Computed values

When defect chalcopyrite cadmium thioaluminate is calculated with SevenNet-0 (machine-learned potential), the enthalpy of formation is -0.99 eV/atom.
When GaAlSbAs (Pc) (2/2 SL) is calculated with DFT (PBE), the enthalpy of formation is -0.27 eV/atom.
We ran rSCAN on PtPdSe4 (P2/m) (remark: doubtful: it includes the strain energy of another functional's geometry) and found that its enthalpy of formation is -0.35 eV/atom.
When AlInGa2N2As2 (Pmm2) (1/1 SL) is calculated with MACE-MPA-0 (machine-learned potential) (remark: doubtful: it relaxed to a cell whose proportions differ from the given one's by over 8%), the enthalpy of formation is -0.23 eV/atom.